Calculated properties

gaseous Rh(thd)(CO)2, name: dicarbonyl(2,2,6,6-tetramethyl-3,5-heptanedionato)rhodium by binary-encounter-Bethe (BEB) theory on G0W0 levels//ωB97X-D3(BJ) (remark: not checked against measurements) → electron-impact TICS at 10 eV 0.643 Å², electron-impact TICS at 12 eV 2.06 Å², electron-impact TICS at 15 eV 6.08 Å², electron-impact TICS at 20 eV 15.5 Å², electron-impact TICS at 30 eV 29.9 Å², electron-impact TICS at 50 eV 42.1 Å²
gaseous CaH2, name: calcium dihydride by binary-encounter-Bethe (BEB) theory on G0W0 levels//ωB97X-D3(BJ) (remark: not checked against measurements) → electron-impact TICS at 10 eV 0.770 Å², electron-impact TICS at 12 eV 1.97 Å², electron-impact TICS at 15 eV 3.37 Å², electron-impact TICS at 20 eV 4.82 Å², electron-impact TICS at 30 eV 5.92 Å², electron-impact TICS at 50 eV 5.98 Å²
gaseous ZnMe(dmae), name: (2-dimethylaminoethoxo)(methyl)zinc by binary-encounter-Bethe (BEB) theory on Hartree-Fock orbitals with an ωB97M-V threshold (remark: not checked against measurements) → electron-impact TICS at 10 eV 0.165 Å²
gaseous GeCl2(NCMe), name: (acetonitrile)dichlorogermanium by binary-encounter-Bethe (BEB) theory on G0W0 levels//ωB97X-D3(BJ) (remark: not checked against measurements) → electron-impact TICS at 10 eV 0.135 Å², electron-impact TICS at 12 eV 1.05 Å², electron-impact TICS at 15 eV 3.46 Å², electron-impact TICS at 20 eV 7.52 Å², electron-impact TICS at 30 eV 13.0 Å², electron-impact TICS at 50 eV 17.1 Å²
gaseous Al(NEtMe)3, name: tris(ethylmethylamido)aluminium by binary-encounter-Bethe (BEB) theory on G0W0 levels//ωB97X-D3(BJ) (remark: not checked against measurements) → electron-impact TICS at 10 eV 0.931 Å², electron-impact TICS at 12 eV 2.13 Å², electron-impact TICS at 15 eV 5.83 Å², electron-impact TICS at 20 eV 14.3 Å², electron-impact TICS at 30 eV 26.5 Å², electron-impact TICS at 50 eV 36.2 Å²
gaseous AgCl(NH3), name: amminechlorosilver by binary-encounter-Bethe (BEB) theory on G0W0 levels//ωB97X-D3(BJ) (remark: not checked against measurements) → electron-impact TICS at 10 eV 0.313 Å², electron-impact TICS at 12 eV 1.27 Å², electron-impact TICS at 15 eV 3.19 Å², electron-impact TICS at 20 eV 5.96 Å², electron-impact TICS at 30 eV 9.76 Å², electron-impact TICS at 50 eV 12.8 Å²
gaseous SeH(hmds), name: (bis(trimethylsilyl)amido)hydridoselenium by binary-encounter-Bethe (BEB) theory on Hartree-Fock orbitals with an ωB97M-V threshold (remark: not checked against measurements) → electron-impact TICS at 10 eV 0.357 Å², electron-impact TICS at 12 eV 1.20 Å², electron-impact TICS at 15 eV 3.75 Å², electron-impact TICS at 20 eV 10.8 Å², electron-impact TICS at 30 eV 20.6 Å², electron-impact TICS at 50 eV 28.2 Å²
gaseous ReS2, name: rhenium disulfide by binary-encounter-Bethe (BEB) theory on G0W0 levels//ωB97X-D3(BJ) (remark: not checked against measurements) → electron-impact TICS at 10 eV 0.201 Å², electron-impact TICS at 12 eV 1.27 Å², electron-impact TICS at 15 eV 3.78 Å², electron-impact TICS at 20 eV 7.10 Å², electron-impact TICS at 30 eV 11.1 Å², electron-impact TICS at 50 eV 13.5 Å²